Computed values

[r²SCAN (VASP)] AlN [F-43m], O substituting for N at an intrinsic stacking fault (ISF) on (111), charge +1 (remark: not checked against measurements; uncertain by about 0.02 eV from the potential step across the fault): dopant segregation energy at the site closest to the fault plane, taken from the side of the polar fault with the lower dopant energy, negative values meaning segregation is favored = 0.318 eV, dopant segregation energy at the most favorable site near the fault, taken from the side of the polar fault with the lower dopant energy, negative values meaning segregation is favored = -0.003 eV
[HISS] an O vacancy in amorphous In-W-Zn oxide (In:W:Zn = 3:1:2), mean over sites (remark: a learned potential made the glass; leaves out levels buried in the valence band, so may be too shallow; some of its traps are shallow in r2SCAN, and may ionise in a larger cell): filled KS defect level vs. CBM, q = 0 = -2.18 eV
[r2SCAN] an O vacancy with added H near the interface of amorphous La2O3 on amorphous SiO2, 3.1 Å into the amorphous La2O3 from interface 1 (remark: one site in one model; a lower structure may be missing; the passivant doesn't stay bonded at the defect; includes a wider rearrangement of the stack; not checked against measurements): E_b(H) at E_F = E_V of a-La2O3 (vs. free H atom, E_b > 0 means bound) = 5.01 eV, E_b(H) at E_F = midgap of a-La2O3 (vs. free H atom, E_b > 0 means bound) = 3.15 eV
[ωB97M-V//ωB97X-D3(BJ)] the gas-phase dissociation YH(NEtMe)2 → YH(NEtMe) + NEtMe (remark: not checked against measurements): BDE(0 K) = 3.71 eV
[HSE06] h-BN [P63/mmc], boron antisite on the nitrogen site neighboring a boron antisite on the nitrogen site, at the measured lattice, charge -1, spin 1/2, about Cs symmetry, nucleus: B with 2 N at 1.43 to 1.44 Å and 1 B at 1.60 Å, 1.6 Å from the atom with the most spin, mean of 2 alike (remark: in a test radical the isotropic part was over 25% off the all-electron value): isotropic ¹¹B hyperfine coupling constant = 13.6 MHz, ¹¹B anisotropic hyperfine constant b (A∥ = a + 2b) = 5.27 MHz
[PBEsol at r²SCAN's lattice] AlAs, carbon dopant on an arsenic site neighboring a missing arsenic atom, charge +2, Cs symmetry, local vibrational mode: the 3rd highest of 8, mainly a stretch of Al-C (remark: the structure may be metastable in r2SCAN): vibrational wavenumber in the harmonic approximation using a cell with 64 sites and a single k point = 563 cm^-1
[RPBE ΔSCF on r²SCAN+rVV10 geometries] bare W(110) slab, Ga atom (bonded to 3 C, and to 3 W of the surface) of intact adsorbed GaMe3, coverage 0.88 per nm² (remark: not checked against measurements; at best metastable, as a reacted form is lower): work-function-corrected Ga 2p3/2 core-level shift relative to Ga bonded to 3 C in gaseous GaMe3 (adsorbate-free surface Φ added) = -2.19 eV
[r²SCAN on HSE06 geometries] β-Ga2O3 [C2/m], Fe on Ga's site next to Li on Ga's site, charge +1, spin 3, on the Ga site with 4 O at a mean 1.84 Å and the Ga site with 6 O at a mean 2.00 Å, about C1 symmetry, nucleus: O with 1 Fe at 1.71 Å, 1 Li at 1.96 Å and 1 Ga at 2.04 Å, 1.71 Å from the atom with the most spin (remark: in a test radical the isotropic part was over 25% off the all-electron value): isotropic ¹⁷O hyperfine constant A_iso = -6.36 MHz, anisotropic part b of the ¹⁷O hyperfine interaction (A∥ = a_iso + 2b) = 6.31 MHz